hybrid DFT (HSE06) predicts that Si on S's site in 1T-HfS2 (space group P-3m1) (remark: this charge state isn't settled) has a r_min(Si–S), charge state q = +4 of 2.14 Å, a displacement of Si from the lattice site in charge state +4 of 1.97 Å, a r_min(Si–S), charge state q = +3 of 2.18 Å, a displacement of Si from the lattice site in charge state +3 of 1.94 Å, a r_min(Si–S), charge state q = +2 of 2.24 Å and a displacement of Si from the lattice site in charge state +2 of 1.62 Å.

LC-ωPBE-D3(BJ)/SMD//B3LYP-D4 predicts that B–N bond cleavage in B(NH2)(OH)–NHB(NH2)2 (cluster model of BN) by aqueous HF with H3O⁺ (3 more waters included explicitly, 1 mol dm⁻³ etchant with its components already associated, proceeds associatively) (remark: this method missed its lab check; the change with temperature is unreliable; probably overstates the barrier, as another protonated group would leave first; rough, as its top isn't a saddle) has a log10 of the Eyring rate constant per bond (s⁻¹) at 80 °C and 1 M preassociated etchant of 2.2.

LAK on r2SCAN geometries predicts that an In atom (bonded to 6 O at 2.11 to 2.28 Å) in amorphous In-Ga mixed oxide with a molar In-to-Ga ratio of 2:1 (defect-free, melt-quenched sample 5) (remark: such values missed their lab check, which had only other elements; a learned potential made the glass) has a ¹¹⁵In NMR quadrupolar coupling parameter C_Q of 169 MHz.

DD-PBE0 on HSE06 geometries gives the B–F complex (B_Ge–F_i) in zinc-blende Si0.5Ge0.5 (space group F-43m) (an ordered alloy, charge -1, spin 1/2, about Cs symmetry, nucleus: Si with 4 Ge at 2.39 to 2.40 Å, 5.51 Å from the atom with the most spin) (remark: this charge is never the stable one; probably depends on the cell's size) a N↑ − N↓ in the atom's Voronoi cell of 0.031 electrons.

PBEsol ΔSCF on r2SCAN geometries gives Hf incorporated on the Ga sublattice in zinc-blende GaP (space group F-43m) (charge +1, atom: Ga with 4 P at 2.35 to 2.39 Å, 3.9 Å from the defect) (remark: such values missed their lab check, which had only other elements; one k-point can split like atoms by about 0.3 eV) a Ga 2p binding energy shift with respect to the pristine bulk of 0.32 eV.

r2SCAN+rVV10 gives a short-circuited Ru(0001)/ZrO2(111)/Ru(0001) capacitor with a polar Pca2_1 film (6 cation planes thick, hcp Ru strained to fit the film, abrupt single-domain model, polarization counted from cubic fluorite, polarized from bottom to top, with one O vacancy just under cation plane 6 from the bottom (by its place in the cubic fluorite), on a site that is fourfold in the bulk, one per 46 Å², neutral cell) (remark: not checked against measurements) a vacancy–Zr NN distance in the optimized structure of 2.29 Å and a vacancy–O NN distance in the optimized structure of 1.91 Å.

rev-vdW-DF2 predicts that the reaction Ni(tmeda)Cl2* + AlCl2* → Ni(tmeda)Cl* + AlCl3* on Al-terminated Ni2Al3(10-11) (tmeda: tetramethylethylenediamine) (remark: this method puts whole depositions too far uphill) has a ΔE_r (each adsorbed species calculated separately) of -0.71 eV.

ωB97X-D3(BJ) predicts that an intermediate species in the vapor-phase ligand exchange of AlH(C2H5)2 with BH3 producing AlH2(C2H5) and BH2CH2CH3 (total spin 0, having both the existing and the new bonds) has an entropy change from the isolated reactants at 298 K and 1 bar of -166.6 J/(mol K), a length of the additional Al-B bond between the two reactants of 2.14 Å, a Mayer bond order of the additional Al–B bond between the two reactants of 0.40 and a net Hirshfeld charge on the first reactant moiety of 0.22 e.

harmonic transition-state theory on r2SCAN+rVV10//rev-vdW-DF2 gives the elementary step CH2CC* → CHCC* + H* at the Co/Si-terminated (110) surface of CoSi2 (remark: the same calculation in rev-vdW-DF2 missed its lab check on barriers) a log10(k_f/s⁻¹) at 200 °C of 7.5, a log10(k_f/s⁻¹) at 300 °C of 8.5, a log10(k_f/s⁻¹) at 400 °C of 9.2 and a log10 of the site-normalized backward rate constant in s⁻¹ at unit coverages, 300 °C of 6.4.

rev-vdW-DF2 gives the elementary step Si3H8* → SiH3SiH2* + SiH3* over Co/Si-terminated CoSi(100) at an iPr-dad precoverage of 0.6 per nm² (1.56 nm² cell, iPr-dad: 1,4-diisopropyl-1,4-diazabutadiene) (remark: this method missed its lab check on clean surfaces' barriers; an adsorbate has partly split; an adsorbed state may be short-lived; it may split as it lands) an energy barrier for the surface reaction from the adsorbed initial state of 0.38 eV.

HSE06 on r2SCAN geometries predicts that a Zn atom (bonded to 4 O; 3.38 Å from the defect) at an O vacancy (charge 0; the missing O was bonded to 1 Ga and 3 Zn; nearest metals Ga at 1.4 Å, Zn at 1.6 Å, Zn at 2.2 Å, Zn at 2.3 Å and Zn at 3.2 Å) in amorphous Ga-Zn oxide (Ga:Zn = 1:2) (remark: such values missed their lab check; a learned potential made the glass) has a nuclear quadrupole coupling constant C_Q of ⁶⁷Zn of 9.0 MHz.

LAK ΔSCF on r2SCAN geometries predicts that an In atom (with a share of the trapped electrons; neighbours O at 2.10, 2.12, 2.18 and 2.34 Å; nearest metal In at 2.93 Å; 1.58 Å from the defect) at an O vacancy with one H 4.2 Å away (charge -1; as H on metal; the missing O was bonded to 2 In, 1 Ga and 1 Zn; the metals nearest to the vacant site are In at 1.6 Å, In at 2.0 Å, Zn at 2.2 Å, Ga at 3.3 Å and Ga at 3.4 Å) in amorphous InGaZnO4 (remark: not checked against measurements; a learned potential made the glass; metals trap two of the electrons, and in HSE06 such forms are almost never as stable as charge +1; without the cell's charged background, about 0.2 eV higher per unit of positive charge) has an indium 3d core-level binding energy minus its mean value in the film without defects of -0.49 eV.

harmonic transition-state theory on RPBE//rev-vdW-DF2 predicts that the reaction Pt(CH3)2(Cp)* → Pt(CH3)2* + (Cp)* on Si-terminated PtSi(011) (axes b < a < c) (remark: the barrier may be too low, as DFT didn't follow the whole path) has a log10(k_f/s⁻¹) at 200 °C of 10.4, a log10(k_f/s⁻¹) at 300 °C of 10.9 and a log10(k_f/s⁻¹) at 400 °C of 11.2.

DFT (r2SCAN) predicts that a Si dangling bond (backed by three C) near the interface of SiO2 on 4H-SiC(11-20) (0.8 Å into the 4H-SiC from interface 2, total charge -1, reaction: Si-H → H in one of that atom's back bonds) (remark: one path at one site in one model; the same calculation in HSE06 missed its lab check) has a reverse barrier of 0.17 eV.

LC-ωPBE-D3(BJ)/SMD//B3LYP-D4 gives the Ge-Ge bond oxidation by aqueous H2SO5 in wet etching of germanium (modeled as a GeH(OH)2-GeH3 cluster) (3 extra waters included explicitly, relative to the preassociated etchant at 1 M, multistep oxidation path) (remark: this method missed its lab check) a G(product complex) − G(separated reactants) at 25 °C of -386.0 kJ/mol.

DFT (r2SCAN) predicts that an oxygen divacancy (V_O–V_O) in ordered Hf0.5Zr0.5O2 (space group Pc) (on the O site with 2 Hf + 1 Zr neighbours at a mean 2.11 Å and the O site with 2 Hf + 2 Zr neighbours at a mean 2.19 Å, net spin 1 μB at charge +3 and 0 μB at charge +2, metastable configuration at charge +3) (remark: one charge is never the lowest (negative U); the pair isn't bound at some charges; such energies were too low in their lab check) has a classical (Franck-Condon) emission energy for radiative electron capture at charge +3 of 0.77 eV and a vertical optical transition energy for electron ionization at q = +2 of 2.59 eV.

r2SCAN ΔSCF on r2SCAN+rVV10 geometries predicts that a Cl atom (bonded to Ta; one of 4 alike) of intact adsorbed TaCl5 on TiN(111), with a full layer of O in the places of the next N, and H on one O in three (coverage 1.08 per nm²) (remark: not checked against measurements; an idealized termination; a bond of the surface opens) has a ΔE_B(Cl 2p3/2) + Φ(adsorbate-free surface), relative to the average over 5 Cl bonded to Ta in gaseous TaCl5 of -3.60 eV, an initial-state part of the Cl 2p3/2 shift (relative to Cl bonded to Ta in gaseous TaCl5, a mean over 5 such atoms, after adding the adsorbate-free surface's work function) of -1.33 eV and a final-state (screening) part of the Cl 2p3/2 shift (relative to Cl bonded to Ta in gaseous TaCl5, a mean over 5 such atoms, after adding the adsorbate-free surface's work function) of -2.27 eV.

DFT (r2SCAN) predicts that In_Ga at an a-type edge threading dislocation in GaN (space group P6_3mc) (Burgers vector 1/3⟨11-20⟩, line along [0001], glide plane (1-100), core structure: 8 ring, one defect per 10.4 Å of line) (remark: this method missed its lab check in Si; the clean core has a lower form, which was corrected for) has a segregation energy to the dislocation for charge state 0, sign chosen so that positive means attraction of 1.37 eV.

r2SCAN+rVV10 predicts that the reaction NH3(g) → N(surface) + 3/2 H2(g) on C54-TiSi2(001), restructured from the clean surface, after adsorbing 11.5 N per nm² (1.57 nm² surface cell) (remark: not checked against measurements; a rebuilt layer, which a real surface needn't reach) has a mean energy change of the reaction on going from zero to this coverage of -0.71 eV.

HSE06 (partly with r2SCAN force constants) + T-matrix and Boltzmann transport predicts that Ir incorporated on the Al sublattice in wurtzite AlN (space group P6_3mc) (q = -1, S = 3/2, without phonon–carrier scattering, n_def = 1×10²⁰ cm⁻³) (remark: the same calculation in r2SCAN missed its lab check on dopants that give free carriers; the defect's scattering is probably a little low; leaves out scattering by the defect's spin or reorientation) has an average phonon-defect relaxation rate 1/τ at 2 THz, force-constant change only of 0.54 ns⁻¹, an average phonon-defect relaxation rate 1/τ at 3 THz, force-constant change only of 4.0 ns⁻¹, an average phonon-defect relaxation rate 1/τ at 4 THz, force-constant change only of 51 ns⁻¹, an average phonon-defect relaxation rate 1/τ at 6 THz, force-constant change only of 100 ns⁻¹, an average phonon-defect relaxation rate 1/τ at 8 THz, force-constant change only of 110 ns⁻¹ and an average phonon-defect relaxation rate 1/τ at 12 THz, force-constant change only of 100 ns⁻¹.

hybrid DFT (HSE06) predicts that O-vacancy defect near the interface between Si2N2O and Si(001) (site in the amorphous Si2N2O film, 1.9 Å off interface 1, CN = 2 (Si)) (remark: one site in one model) has a net spin moment, q = +2 of 0.00 μ_B and a shortest Si···Si separation across the vacancy, charge state +2 of 3.64 Å.

hybrid DFT (HSE06) predicts that Ag incorporated on the Al sublattice in ordered AlSb0.125As0.875 (space group F-43m) (ordered alloy, 16e, As×4 at 2.48 Å on average) (remark: may be too deep; less sure for a partly filled d or f shell) has a (0/−1) acceptor level above the valence band of 0.37 eV, a (0/−1) acceptor level below the conduction band of 1.29 eV, a (−1/−2) double acceptor level above the valence band of 0.92 eV and a (−1/−2) double acceptor level below the conduction band of 0.74 eV.

LAK ΔSCF on r2SCAN geometries gives the O atom (of those within 4 Å) whose 1s level changes most at interstitial H (charge -1) in amorphous indium gallium zinc oxide with an atomic ratio of In:Ga:Zn = 2:3:1 (remark: not checked against measurements; a learned potential made the glass; without the cell's charged background, about 0.2 eV higher per unit of positive charge; some sites aren't minima in HSE06; some sites include a lasting rearrangement of the glass; most sites probably have a lower form) a site-averaged O 1s CLS in 1 In + 1 Ga + 1 Zn coordination (3 sites, site BE minus mean O BE in the defect-free film) of -0.63 eV.

DFT (r2SCAN) gives a free-standing (100) nanofilm (thickness 1.08 nm) of PtAl2 (space group Fm-3m) (7-atomic-layer slab, Al termination on both surfaces, 300 K, current ∥ [001]) (remark: not checked against measurements) a ballistic conductance per unit width at E − E_F = -0.2 eV of 11.0 G₀/nm, a ballistic conductance per unit width at E − E_F = -0.1 eV of 11.0 G₀/nm, a ballistic conductance per unit width at E − E_F = +0.1 eV of 9.22 G₀/nm and a ballistic conductance per unit width at E − E_F = +0.2 eV of 10.0 G₀/nm.

harmonic transition-state theory on RPBE//rev-vdW-DF2 predicts that adsorbed Rh(acac)(CO)2 → adsorbed Rh(acac)(CO) + adsorbed CO on Rh(111) pre-covered by C2H5 at 5.1 nm⁻² (1.57 nm² cell, acac: acetylacetonate) (remark: may be too fast, as any rise to the separated fragments isn't counted; the reactant is unbound in this method, so this means little) has a log10(k_f/s⁻¹) at 200 °C of 9.9, a log10(k_f/s⁻¹) at 300 °C of 10.4 and a log10(k_f/s⁻¹) at 400 °C of 10.8.

LAK on r2SCAN geometries predicts that an O atom (bonded to 3 In and 1 Ga at 1.89 to 2.43 Å) in amorphous In-Ga-Zn oxide (In:Ga:Zn = 2:1:3) (defect-free, quenched sample 4) (remark: such values missed their lab check; a learned potential made the glass) has a ¹⁷O QCC (C_Q) of 3.25 MHz.

DD-r2SCAN predicts that the C–vacancy complex (C_Si–V_Si) in β-Si3N4 (lowest formation energy configuration for each q) (remark: the spin is unsure; not checked against measurements) has a V_rel (q = 0) of -1.6 Å^3.

r2SCAN-D4//ωB97X-D3(BJ) predicts that the gas-phase ion-pair formation e⁻ + ScCl2(NEt2) → ScCl2⁻ + NEt2⁺ (rearranged) + e⁻ (remark: not checked against measurements) has a thermodynamic energy threshold E_thr at 0 K of 7.62 eV.

HSE06 on r2SCAN geometries predicts that an O atom (bonded to 1 In and 2 Ga; 2.71 Å from the defect) at an O vacancy with one H 2.7 Å away (charge -1; as H on metal; the missing O was bonded to 1 In, 1 Ga and 1 Zn; the metals nearest to the vacant site are Zn at 1.8 Å, In at 1.8 Å, In at 2.8 Å, In at 2.9 Å and Ga at 3.1 Å) in amorphous indium gallium zinc oxide with an atomic ratio of In:Ga:Zn = 4:2:3 (remark: such values missed their lab check; a learned potential made the glass; metals trap two of the electrons, and in HSE06 such forms are almost never as stable as charge +1) has a ¹⁷O QCC (C_Q) of -4.31 MHz.

transition-state theory on r2SCAN+rVV10 with PBEsol's prefactor gives one adsorbed Mo atom at a step along the close-packed direction of Mo(110) with an alternating Mo–Ni edge (remark: this method missed its lab check on barriers; the adatom is metastable, as it's lower once it enters or rearranges the surface; the slab's magnetism may be an artefact; the added element's arrangement is assumed; the prefactor is assumed, and may be tenfold off) a rate constant k(25 °C) per path for descent of the step by hopping of 0.0053 s⁻¹, a rate constant k(100 °C) per path for descent of the step by hopping of 4.6 s⁻¹, a rate constant k(250 °C) per path for descent of the step by hopping of 10000 s⁻¹ and a rate constant k(400 °C) per path for descent of the step by hopping of 720000 s⁻¹.

transition-state theory on r2SCAN+rVV10 gives the etch step PF3(g) → F (on 1 Al) + PF2 (on 1 O) (PF3 breaking its P-F bond) on Al2O3 (amorphous, clean surface) (1.11 nm² surface cell) (remark: not checked against measurements; one patch of a glass that a learned potential made) a log10 of the elementary-step rate constant in s⁻¹ from the adsorbed state at T = 25 °C of 11.4, a log10 of the elementary-step rate constant in s⁻¹ from the adsorbed state at T = 250 °C of 11.9 and a log10 of the elementary-step rate constant in s⁻¹ from the adsorbed state at T = 600 °C of 12.2.

optB88-vdW//rev-vdW-DF2 gives the reaction H2O2* → 2 OH* on Ir(111) precovered with 7.8 CO per nm² (1.03 nm² cell) (remark: the same calculation in rev-vdW-DF2 missed its lab check on clean surfaces' barriers; the layer rearranges into a higher form than its reference, and a lower one may exist; it binds differently on the clean surface) a coverage-induced shift of the transition-state energy from its clean-surface value, both relative to the gas phase of 0.24 eV.